Computed values

When moganite (SiO2) is calculated with DFT-PBEsol, the density is 2.55 g/cm³. In experiments on SiO2 (amorphous, fused quartz glass), the density is 2.2 g/cm³ (293 K).
When Ac1 B6 C3 La2 Ni6 (Fmmm) is calculated with DFT (r2SCAN), the density is 7.45 g/cm³, the energy above competing phases is 32 meV/atom, the cohesive energy is 5.95 eV/atom and the states at Fermi level is 0.35 per eV per atom.
We ran r2SCAN+rVV10 on NdSe2 (P21/c) and found that its density is 6.76 g/cm³ and its energy above competing phases is -3 meV/atom.
When S3 Ta2 (P6_3/mmc) is calculated with DFT (r2SCAN), the density is 8.34 g/cm³, the cohesive energy is 6.03 eV/atom and the states at Fermi level is 0.159 per eV per atom.